Formula  Symmetry  System  Theory  Remark  Result
molybdenum  Im-3m, no. 229  substitutional Pd on the Mo site at the 1/2⟨111⟩ screw dislocation, Burgers vector 1/2⟨111⟩, line along ⟨111⟩, one defect per 8.1 Å of line  DFT (PBEsol)  the same calculation in r2SCAN missed its lab check in other metals  segregation energy to the dislocation, sign chosen so that positive means attraction 0.99 eV
gallium(III) arsenide  F-43m, no. 216  Cu interstitial at the Ga-core 30° Shockley partial dislocation, Burgers vector 1/6⟨112⟩, line along ⟨110⟩, glide plane (111), core structure: glide set, with its core atoms paired along the line, one defect per 16.0 Å of line  DFT (r2SCAN)  this method missed its lab check in Si; includes the potential of a charged line, which depends on the cell  defect–dislocation binding energy for q = +1, positive for attraction 0.65 eV
Si  Fd-3m  interstitial Mo at the Frank partial of interstitial type, Burgers vector 1/3⟨111⟩, line along ⟨110⟩, fault plane (111), core structure: 5/7 ring, with every atom fourfold, one defect per 15.4 Å of line  dielectric-dependent r²SCAN hybrid on r²SCAN geometries  the same calculation in r2SCAN missed its lab check  defect–dislocation binding energy for q = 0, positive for attraction 0.77 eV
gallium(III) nitride  P6_3mc, no. 186  P substituting for N at a c-type threading screw dislocation (TSD), Burgers vector [0001], line along [0001], lowest core structure found, one defect per 10.4 Å of line  DFT (r2SCAN)  this method missed its lab check in Si; the core shifts or is rebuilt, so it depends on the defects' spacing  binding energy to the dislocation (positive = attractive) for a mid-gap Fermi level, charge state +2 at the core and 0 in the bulk 3.20 eV; defect–dislocation binding energy for q = +1, positive for attraction 4.39 eV; defect–dislocation binding energy for q = 0, positive for attraction 3.11 eV
copper  Fm-3m, no. 225  substitutional Au on the Cu site at the 1/2⟨110⟩ edge dislocation, Burgers vector 1/2⟨110⟩, line along ⟨112⟩, glide plane (111), one defect per 8.7 Å of line  DFT (PBEsol)  the same calculation in r2SCAN missed its lab check  segregation energy to the dislocation, sign chosen so that positive means attraction 0.27 eV
silicon carbide  F-43m, no. 216  interstitial H at the core of the pure-edge Lomer dislocation with Si core atoms, Burgers vector 1/2⟨110⟩, line along ⟨110⟩, glide plane (001), core structure: 5/7 ring, one defect per 12.3 Å of line  HSE06 on r²SCAN geometries  the same calculation in r2SCAN missed its lab check in Si; the crystal between the cell's cores is strongly sheared  segregation energy to the dislocation with E_F at VBM + 0.34 eV, sign chosen so that positive means attraction 2.21 eV; segregation energy to the dislocation with E_F at VBM + 2.18 eV, sign chosen so that positive means attraction 1.62 eV
indium(III) phosphide  F-43m, no. 216  Si_In at the In core of the 90° Shockley partial dislocation, Burgers vector 1/6⟨112⟩, line along ⟨110⟩, glide plane (111), core structure: glide set, with the double-period reconstruction, one defect per 16.7 Å of line  HSE06 on r²SCAN geometries  the same calculation in r2SCAN missed its lab check in Si; includes the potential of a charged line, which depends on the cell  segregation energy to the dislocation with E_F at VBM + 0.82 eV, sign chosen so that positive means attraction 0.72 eV; segregation energy to the dislocation with E_F at VBM + 1.35 eV, sign chosen so that positive means attraction 0.72 eV
Ir  Fm-3m  Au on Ir's site at the 1/2⟨110⟩ edge dislocation, Burgers vector 1/2⟨110⟩, line along ⟨112⟩, glide plane (111), one defect per 9.4 Å of line  RPBE on PBEsol geometries  the same calculation in r2SCAN missed its lab check in other metals  segregation energy to the dislocation, sign chosen so that positive means attraction 0.89 eV
Al  Fm-3m  Co on Al's site at the 1/2⟨110⟩ 60° dislocation, Burgers vector 1/2⟨110⟩, line along ⟨110⟩, glide plane (111), one defect per 8.5 Å of line  r²SCAN on PBEsol geometries  this method missed its lab check  segregation energy to the dislocation, sign chosen so that positive means attraction 0.39 eV
GaP  F-43m  interstitial Ni at the P core of the 30° Shockley partial, Burgers vector 1/6⟨112⟩, line along ⟨110⟩, glide plane (111), core structure: glide set, with its core atoms paired along the line, one defect per 15.4 Å of line  HSE06 on r²SCAN geometries  the same calculation in r2SCAN missed its lab check in Si  defect–dislocation binding energy for q = 0, positive for attraction 0.65 eV
Ta  Im-3m  Mg on Ta's site at the 1/2⟨111⟩ edge dislocation, Burgers vector 1/2⟨111⟩, line along ⟨112⟩, glide plane (110), one defect per 8.0 Å of line  DFT (PBEsol)  the same calculation in r2SCAN missed its lab check  segregation energy to the dislocation, sign chosen so that positive means attraction 0.37 eV
nickel  Fm-3m, no. 225  substitutional Ru on the Ni site at the 1/2⟨110⟩ edge dislocation, Burgers vector 1/2⟨110⟩, line along ⟨112⟩, glide plane (111), one defect per 8.7 Å of line  r²SCAN on RPBE geometries  this method missed its lab check  segregation energy to the dislocation, sign chosen so that positive means attraction 0.27 eV
Ru  P63/mmc  Mn on Ru's site at the prismatic ⟨a⟩ edge dislocation, Burgers vector 1/3⟨11-20⟩, line along [0001], glide plane (1-100), one defect per 8.5 Å of line  r²SCAN on PBEsol geometries  this method missed its lab check in other metals  segregation energy to the dislocation, sign chosen so that positive means attraction 0.41 eV
W  Im-3m  interstitial H at the 1/2⟨111⟩ screw dislocation, Burgers vector 1/2⟨111⟩, line along ⟨111⟩, one defect per 8.2 Å of line  r²SCAN on PBEsol geometries  this method missed its lab check  segregation energy to the dislocation, sign chosen so that positive means attraction 0.46 eV
germanium  Fd-3m, no. 227  Sn_Ge at the 90° Shockley partial, Burgers vector 1/6⟨112⟩, line along ⟨110⟩, glide plane (111), core structure: glide set, with the double-period reconstruction, one defect per 16.1 Å of line  DFT (r2SCAN)  this method missed its lab check in Si  defect–dislocation binding energy for q = 0, positive for attraction 0.36 eV
Fe  Im-3m  Mn on Fe's site at the 1/2⟨111⟩ screw dislocation, Burgers vector 1/2⟨111⟩, line along ⟨111⟩, one defect per 7.4 Å of line  RPBE  the same calculation in r2SCAN missed its lab check; the guest's moment changes sign between sites or methods; functionals differ widely in iron  segregation energy to the dislocation, sign chosen so that positive means attraction 0.15 eV